Calculated properties

rev-vdW-DF2 gives surface decomposition of CH$_{3}$I* to CH$_{3}$* + I* on the Al termination of Al$_{3}$Ti(110) a C-I distance in the transition state (breaking bond) of 2.62 Å, a magnitude of the transition state's imaginary frequency (rigid slab) of 336 cm-1, a net Bader charge on the adsorbate in the transition state of -0.43 e and a zero-point correction to the forward barrier of -0.05 eV.
rev-vdW-DF2 predicts that the dissociation of adsorbed CH$_{2}$CH$_{2}$I into adsorbed C$_{2}$H$_{4}$ and I on Ir(111) has a C-I distance in the transition state (breaking bond) of 2.62 Å, a magnitude of the transition state's imaginary frequency (rigid slab) of 150 cm-1, a net Bader charge on the adsorbate in the transition state of 0.13 e and a zero-point correction to the forward barrier of -0.07 eV.
rev-vdW-DF2 predicts that CH$_{3}$I* → CH$_{3}$* + I* on Al/Ni-terminated NiAl(110) has a C-I distance in the transition state (breaking bond) of 2.95 Å, a magnitude of the transition state's imaginary frequency (rigid slab) of 97 cm-1, a net Bader charge on the adsorbate in the transition state of -0.33 e and a zero-point correction to the forward barrier of -0.11 eV.